{"compound": "As2 F2 O6 Zr1", "space_group": "P-3m1, trigonal", "method": "r2SCAN+rVV10", "calculated band gap [eV]": 4.57}